Computed values

Calculations on a substitutional Fe impurity at the Si site in zinc-blende silicon carbide (3C polytype, charge +1, spin 1/2, about D2d symmetry, nucleus: Si with 4 C at 1.88 to 1.89 Å, 5.34 Å from the atom with the most spin, mean of 4 alike) with HSE06 (remark: the ground state is unsure; may be spin-contaminated; the isotropic part lacks core polarization) yield an A_iso(²⁹Si) of -1.60 MHz and an axial component b of the ²⁹Si hyperfine tensor (A∥ = a + 2b) of -0.10 MHz.
Calculations on Re_2/TiO₂(110) (rutile, clean surface) (minimum-energy configuration found, non-reacted with the surface) with PBEsol (remark: the same calculation in r2SCAN+rVV10 missed its lab check; rests on an intact structure that is metastable against reacting with the surface; depends on the slab's thickness) yield an average adatom–adatom binding energy per atom of the cluster, isolated-adatom reference (positive = attractive) of 1.55 eV and an energy required to detach a single atom from the cluster onto the bare surface as an isolated adatom of 3.10 eV.
Calculations on a pair made of a substitutional Lu impurity at the Hf site and a substitutional Lu impurity at the Hf site in baddeleyite-type hafnium oxide (charge -1, spin 1/2, about C1 symmetry, nucleus: O with 3 Hf at 2.05 to 2.15 Å, 2.68 Å from the atom with the most spin) with DD-PBE0 on HSE06 geometries (remark: this charge is never the stable one) yield a ¹⁷O hyperfine coupling (Axx + Ayy + Azz)/3 of -12.8 MHz, an electron–nuclear dipolar coupling constant T for ¹⁷O (A∥ = A_iso + 2T) of -13.3 MHz, a nuclear quadrupole coupling constant of ¹⁷O of -1.51 MHz and an atomic spin population (Voronoi partitioning) of 0.077 electrons.
With PBEsol on rescaled r2SCAN geometries, we obtain for a freestanding (101) thin film (t = 2.96 nm) of tetragonal diplatinum silicide in No. 139 (27 atomic layers thick, terminated on each side by Pt 0.82 Å above the next Si plane before relaxation, current in the [11̄1̄] direction at 300 K) (remark: not checked against measurements) a width-normalised Sharvin conductance GSh/W of 18.0 G₀/nm, a ballistic Landauer conductance per cross-sectional area G/A of 0.473 ×10¹⁵ S/m², a ballistic conductance per unit area relative to bulk of 0.582 and a ratio of electrical conductivity to that of the bulk for a common constant relaxation time of 0.438.
With r2SCAN ΔSCF, we obtain for a Ga atom (with a share of the trapped electrons; neighbours O at 1.82, 1.88 and 1.97 Å; nearest metal Ga at 2.44 Å; 1.87 Å from the defect) at an O vacancy (charge 0; the missing O was bonded to 2 Ga and 1 Zn; nearest metals Ga at 1.6 Å, Ga at 1.9 Å, Zn at 2.6 Å, Ga at 3.0 Å and Ga at 3.1 Å) in a-In–Ga–Zn–O with cation ratio In:Ga:Zn = 1:2:1 (remark: not checked against measurements; a learned potential made the glass) a Ga 2p XPS binding energy shift vs. the mean over Ga atoms in the defect-free film of -0.21 eV.
Calculations on an O atom (bonded to 4 In; 3.50 Å from the defect) at an O vacancy (charge 0; the missing O was bonded to 4 In; nearest metals In at 1.7 Å, In at 2.3 Å, In at 2.6 Å, In at 2.7 Å and Ga at 2.9 Å) in amorphous oxide of In and Ga in the atomic ratio 3:1 with LAK on r2SCAN geometries (remark: such values missed their lab check; a learned potential made the glass; it may ionize in a larger cell) yield an electric quadrupole coupling constant C_Q of the O-17 nucleus of 0.89 MHz.
With ωB97M-V/SMD//B3LYP-D4, we obtain for the aqueous cleavage of the Sn-O bond of Sn(CH3)2(OH)-OSn(OH)2CH3 (a cluster model of a tin-oxo resist) by water (hydrolysis pathway, in pure water, 3 extra water molecules treated explicitly) (remark: this method missed its lab check; includes the metal's uptake of water; the metal may hold too few waters; forms with a further bridge, which can be much lower, were left out) an electronic energy of the reactant complex relative to the isolated reactants of -67.8 kJ/mol and an electronic energy of the post-reactive complex measured from the reactants at infinite separation of -54.0 kJ/mol.
Calculations on a surface Ti atom (bonded to H and 8 Si, and to C of the adsorbate; level with the adsorbate-free surface's top heavy atom; one of 2 alike) beside intact adsorbed Ta(NMe2)5 on bare C54-TiSi2(001) (coverage 0.64 per nm²) with RPBE ΔSCF on r2SCAN+rVV10 geometries (remark: its lab check passed, but had no case like this; the thin slab distorts; the surface is metastable, as it has a lower form; at best metastable, as a reacted form is lower) yield a Ti 2p3/2 core-level shift with respect to the substrate line of 0.43 eV.
Calculations on an In atom (neighbours O at 2.11, 2.13, 2.17, 2.20, 2.28 and 2.44 Å; nearest metal Zn at 3.05 Å; 2.27 Å from the defect) at an O vacancy (charge +2; the missing O was bonded to 2 In and 2 Zn; nearest metals Zn at 2.1 Å, In at 2.2 Å, In at 2.3 Å, Zn at 2.5 Å and Ga at 2.7 Å) in amorphous InGaZnO4 (cooled at 3 K/ps) with LAK on r2SCAN geometries (remark: such values missed their lab check, which had only other elements; a learned potential made the glass; includes a lasting rearrangement of the glass; the sign means little, as η is near 1) yield a C_Q(¹¹⁵In) of 134 MHz and an EFG asymmetry parameter η of 0.92.
Calculations on a substitutional Ti impurity at the Y site in cubic yttrium oxide in No. 206 (charge +2, spin 1/2, on the Y site with 6 O at a mean 2.28 Å, about C1 symmetry, nucleus: O with 4 Y at 2.21 to 2.38 Å, 2.75 Å from the atom with the most spin) with DD-PBE0 on HSE06 geometries yield a ¹⁷O hyperfine coupling (Axx + Ayy + Azz)/3 of -14.8 MHz, an electron–nuclear dipolar coupling constant T for ¹⁷O (A∥ = A_iso + 2T) of -13.1 MHz and an atomic spin population (Voronoi partitioning) of 0.074 electrons.
Calculations on a Ru interstitial in orthorhombic lead zirconate in No. 55 with HSE06 (remark: a lower state may be missing; a further charge may be stable; this method missed its lab check) yield a maximum stable charge state of 5 e.
With DD-r2SCAN, we obtain for a pair made of a substitutional C impurity at the Si site and a Li interstitial in alpha-quartz silica in No. 154 (lowest-energy structure taken separately for each charge) (remark: not checked against measurements) a charge-state transition level (-1/0) referenced to the VBM of 7.73 eV, a ∂(ε(0/-1) − E_VBM)/∂P of 143 meV/GPa and a pressure coefficient of the depth of the (0/-1) charge transition level below the conduction band edge of -14 meV/GPa.
With r2SCAN-D4/SMD//B3LYP-D4, we obtain for the aqueous cleavage of the Si-O bond of Si(CH=CH2)(CH3)2-OSiH3 (a cluster model of a silylated oxide or low-k film) by H3PO4 (extra explicit H2O: 3, etchant: 1 mol/L, pathway: direct, no adduct) (remark: this method missed its lab check) a relative Gibbs energy of the pre-reactive complex (25 °C, separated reactants as zero) of 23.1 kJ/mol, a transition-state free energy relative to infinitely separated reactants at 25 °C (new Si–O bond forms as old Si–O bond breaks, with 3 H transfers) of 95.6 kJ/mol and a product-complex free energy at 25 °C, referenced to the free reactants of 11.6 kJ/mol.
With HSE06, we obtain for a pair made of a substitutional N impurity at the O site and a substitutional N impurity at the O site in monoclinic zirconia (charge +3, spin 1/2, on the O site with 3 Zr at a mean 2.09 Å and the O site with 3 Zr at a mean 2.09 Å, about C1 symmetry, nucleus: O with 4 Zr at 2.15 to 2.27 Å, 2.99 Å from the atom with the most spin) a principal component of A(¹⁷O) with the smallest absolute value of -0.62 MHz, an oxygen-17 hyperfine interaction tensor eigenvalue with the middle absolute value of -0.65 MHz, a largest-magnitude principal value of the ¹⁷O hyperfine tensor of -7.24 MHz and a core-polarization contribution to the ¹⁷O isotropic hyperfine coupling constant of 1.66 MHz.
Calculations on the reaction Si(OH)₃-SiH₂SiH₃ + HF₂⁻ (Si-Si cleavage, aqueous, Si cluster model) (associative pathway, 3 additional explicit waters, etchant concentration 1 mol/L) with ωB97M-V/SMD//B3LYP-D4 (remark: this method missed its lab check) yield an electronic energy of the reactant complex relative to the isolated reactants of -58.5 kJ/mol, an electronic energy of the Si–F bond-forming first transition state with respect to the separated reactants of -15.3 kJ/mol, an adduct-intermediate electronic energy measured from the reactants at infinite separation of -41.5 kJ/mol, an electronic energy of transition state 2 with respect to the isolated reactants, Si-Si cleavage and H transfer of -6.4 kJ/mol and an electronic energy of the post-reactive complex measured from the reactants at infinite separation of -173.0 kJ/mol.
With ωB97X-D3(BJ), we obtain for the TS of the protolysis HfF₄(g) + CH₃C(O)OH(g) → Hf(CH₃C(O)O)F₃(g) + HF(g) (reaction path with 2S+1 = 1) an unsigned imaginary frequency νi of 155 cm^-1 and a total Hirshfeld charge of the reactant 1 fragment of -0.07 e.